Calculated properties

r²SCAN+rVV10 predicts that one Ar atom in amorphous Si52N56H16 (a model of Si-rich SiN:H at 13 at.% H concentration) (at one cell's bottleneck, in a ring of 6 Si and 4 N atoms, centred 1.04 Å from the nearest atom of the undisturbed glass, closest contact Ar to Si 2.35 Å, at the transition state) (remark: the glass is a bond-switching model; bonds of the glass change) has a Bader charge on Ar of -0.08 e, a displacement of the most displaced atom of the amorphous host of 1.99 angstrom, an E_strain (glass) of 5.18 eV and a ΔE_strain remaining in the host after gas removal of 1.73 eV. r2SCAN meta-GGA predicts that an additional Ar atom in a-MoN (in one cell, at the most stable site, with nearby atoms N 2.65, N 2.68, N 2.74, Mo 2.77, Mo 2.84, Mo 2.85, N 2.94, Mo 2.97, N 3.00, Mo 3.23, Mo 3.25, Mo 3.32, Mo 3.33, Mo 3.43, Mo 3.46 Å away) (remark: a most stable site has a host atom moved to another place, and a lower one may have been missed; a learned potential made the glass) has a Bader charge on Ar of -0.11 e, a rough estimate of the partial volume of argon of 22.8 Å3, a change in the cell's magnetic moment on adding Ar of 0.51 μB and a displacement of the most displaced host atom (N) of 1.86 angstrom. r2SCAN meta-GGA gives interstitial Ar in Ti2N (P42/mnm) (most stable site, Ar next to 6 Ti and 6 N) a Bader charge on Ar of -0.39 e and a V_Bader(Ar) of 14.0 Å3.